First-principles data

Within rev-vdW-DF2, a Sb_Sn center in tetragonal SnO (Sb doping level: 6.25%) is found to have a density of states within about 0.4 eV of the Fermi level of 0.066 states/eV per atom.

F6 Fe1 Li3 (P-31m) was studied in DFT (LDA), where its largest spin moment on one atom equals 4.107 μB.